DFT (r2SCAN) predicts that Ba₇Ir₆O₁₉ (C2/m) has a density of 8.65 g/cm³, an energy above competing phases of 1 meV/atom and a cohesive energy of 5.37 eV/atom.